DFT results

* Ag7 Ni1 [I4/mmm]: WC density of states within about 0.2 eV of the Fermi level 0.379 states/eV per atom
* Bi2 Cu2 Sb1 Sn1 [Cm]: AM05 density of states within about 0.2 eV of the Fermi level 0.335 states/eV per atom
* Ag1 Pd2 Zn1 [Fm-3m], on the lattice of MgPd2Zn: SCAN density of states within about 0.2 eV of the Fermi level 0.187 states/eV per atom, mean Fermi velocity 9.599 10⁵ m/s
* La2Mo2C3 [C2/m], +3% biaxial strain in the (100) plane, other dimensions held: TM (remark: doubtful: the average over energy may be far from the value at the Fermi level itself, and can even change the other way) density of states within about 0.2 eV of the Fermi level 0.450 states/eV per atom
* As1 Nb2 Ni1 [P21/m]: DFT (PBEsol) density of states within about 0.2 eV of the Fermi level 0.632 states/eV per atom, shear modulus (Hill average) 95.07 GPa, Young's modulus (Hill average) 248.0 GPa, Poisson's ratio (Hill average) 0.304, longitudinal speed of sound in a polycrystal 6.200 km/s, transverse speed of sound in a polycrystal 3.288 km/s
* Hf2 Nb3 Te4 [Cm], +3.6% shear strain between [001] and [010]: SG4 density of states within about 0.2 eV of the Fermi level 0.434 states/eV per atom
* Nb6CuAsP [P-6], +2.4% biaxial strain in the (0001) plane: OFR2 density of states within about 0.2 eV of the Fermi level 0.871 states/eV per atom
* Ag (metallic silver) [Im-3m]: r2SCAN+D3(BJ) density of states within about 0.2 eV of the Fermi level 0.269 states/eV per atom, mean Fermi velocity 14.42 10⁵ m/s
* RuIrCu2Al2 [Fmm2]: r2SCAN+rVV10 density of states within about 0.2 eV of the Fermi level 0.462 states/eV per atom
* Fe3 Ge2 [R-3m], spins parallel: TASK density of states within about 0.2 eV of the Fermi level 0.459 states/eV per atom, spin polarisation near the Fermi level -21.30 %, largest spin moment on one atom 2.472 μB
* 1T-PtSe2 [P-3m1], +0.5% uniaxial strain along [11-20]: DFT-LDA density of states within about 0.2 eV of the Fermi level 0.281 states/eV per atom, mean Fermi velocity 4.604 10⁵ m/s, energy relative to the unstrained cell 0.175 meV/atom, uniaxial stress, positive in tension 0.587 GPa
* B2 MnPd, -3% biaxial strain in the (111) plane: DFT (PBEsol) (remark: not the ground state) density of states within about 0.2 eV of the Fermi level 0.609 states/eV per atom, spin polarisation near the Fermi level -57.00 %, largest spin moment on one atom 3.869 μB, energy relative to the unstrained cell 26.85 meV/atom, mean in-plane stress, positive in tension -10.24 GPa; vs measured: unstrained MnPd (CuAuI type, P4/mmm): ordered moment = 4.4 μB (for Mn, 298 K, neutron diffraction)
* TaNbC2 [P-6m2], at 5 GPa: WC density of states within about 0.2 eV of the Fermi level 0.400 states/eV per atom, mean Fermi velocity 4.443 10⁵ m/s
* Ti2NiZn5 [I4/mmm], +1% biaxial strain in the (110) plane: v2-sregTM density of states within about 0.2 eV of the Fermi level 0.677 states/eV per atom
* ZnGa3 [P4/mmm]: HSE06 hybrid DFT density of states within about 0.2 eV of the Fermi level 0.331 states/eV per atom, mean Fermi velocity 14.34 10⁵ m/s
* LuScMn4C4 [F222], +3.6% biaxial strain in the (001) plane: HSE06 hybrid DFT density of states within about 0.2 eV of the Fermi level 0.325 states/eV per atom, energy relative to the unstrained cell 32.78 meV/atom, mean in-plane stress, positive in tension 13.45 GPa
* Bi1 N6 Nb2 [C2/m], on the lattice of Nb2BiO6: r2SCAN meta-GGA density of states within about 0.2 eV of the Fermi level 0.936 states/eV per atom
* Rh4AuSn3 [P4/mmm]: DFT (PBEsol) density of states within about 0.2 eV of the Fermi level 0.418 states/eV per atom
* Co1 Pt1 Sn8 [C222]: N12 density of states within about 0.2 eV of the Fermi level 0.510 states/eV per atom
* Co1 Ir2 Nb1 [Amm2]: r2SCAN meta-GGA density of states within about 0.2 eV of the Fermi level 0.553 states/eV per atom, shear modulus (Hill average) 165.9 GPa, Young's modulus (Hill average) 421.9 GPa, Poisson's ratio (Hill average) 0.272, longitudinal speed of sound in a polycrystal 5.760 km/s, transverse speed of sound in a polycrystal 3.225 km/s
* Au3BiSe4 [I-42m]: DFT-LDA density of states within about 0.2 eV of the Fermi level 0.632 states/eV per atom
* Nb1 Pd2 [Immm], at 12 GPa: r2SCAN meta-GGA density of states within about 0.2 eV of the Fermi level 0.555 states/eV per atom, mean Fermi velocity 6.100 10⁵ m/s
* Au1 Ge1 Rh2 [Fm-3m], on the lattice of Rh2CuGe: vdW-DF3-opt2 density of states within about 0.2 eV of the Fermi level 0.483 states/eV per atom, mean Fermi velocity 4.309 10⁵ m/s, shear modulus (Hill average) 38.67 GPa, Young's modulus (Hill average) 112.1 GPa, elastic constant C11 420.3 GPa, elastic constant C12 348.6 GPa
* Pt1 Y3 Zn2 [P-3m1]: DFT (PBEsol) density of states within about 0.2 eV of the Fermi level 0.589 states/eV per atom